formula, case, method, remark, "Ir 4f7/2 BE (vs. EF, one-point calibration to experiment) [eV]", Ir 4f7/2 relative binding energy (substrate line set to zero) [eV]
bare Ir(111) surface, "surface Ir atom (bonded to 9 Ir, and to In of the adsorbate; level with the adsorbate-free surface's top heavy atom; one of 3 alike) beside reacted InCl3 (split into Cl2In (on Ir) and Cl (on Ir)), adsorbed at an areal density of 0.98/nm²", PBEsol ΔSCF on r2SCAN+rVV10 geometries, "its lab check passed, but had no case like this; other products may be lower", 60.34, -0.47